DFT results

Task: estimate the r2SCAN on r2SCAN+rVV10 geometries result for a free-standing (100) film of 6 cation layers cut from polar orthorhombic (Pca21) HfO2 (polar axis c, 1×2 cell, bare, doped with 2 Y for Hf and 1 O vacancy per 51 Å² cell, dopants in the second cation layer) (remark: the same calculation in r2SCAN+rVV10 missed its lab check; the doped film is only metastable with the dopants in the middle).
Answer: segregation energy relative to the middle of the film (negative = favorable) -0.178 eV per Y

Q: What does r2SCAN+rVV10 give for a free-standing (1̄11) slab of monoclinic (P21/c) ZrO₂ with 6 cation layers (bare, doped with 2 Y for Zr and 1 O vacancy per 44 Å² cell, dopants in the second cation layer) (remark: this method missed its lab check)?
A: The segregation energy relative to the middle of the film (negative = favorable) is -0.295 eV per Y.